Calculated properties

When NaMnSb (P4/nmm) is calculated with r²SCAN, the hole mass in the heaviest direction is 4.89 mₑ, the holes' distance to the next band at their edge is 0.00 eV, the electrons' least distance to the next band, among the states near their edge is 0.00 eV and the holes' least distance to the next band, among the states near their edge is 0.00 eV.
We ran r2SCAN+rVV10 on CsRbSn2Bi2 (P-6m2) and found that its density is 5.88 g/cm³, its energy above competing phases is 12 meV/atom, its cohesive energy is 2.63 eV/atom and its states at Fermi level is 0.02 per eV per atom.
When Pd5ZnSe (P4/mmm) is calculated with r2SCAN+rVV10, the highest plasma frequency of any direction is 3.62 eV and the difference between the highest and the lowest plasma frequency is 1.02 eV.
We ran r²SCAN on HfIr (P4/mmm) and found that its net moment is 0.00 μB/atom.
We ran PBEsol on LuPtSi (P-6m2) and found that its volume is 17.8 Å³/atom.
We ran r2SCAN with independent particles and HSE06's gap, at long wavelengths on Ba2SrNbO5(OH) (P1) (gap: HSE06, wavelength: 1064, thickness: 500) and found that its long-wave refractive index by independent particles is 1.94 and its long-wave birefringence by independent particles is 0.063.
When γ-CuBr (F-43m) is calculated with HSE06, the net moment is 0.00 μB/atom.
We ran r²SCAN on LaMgPb (I4/mmm) and found that its volume is 29.9 Å³/atom.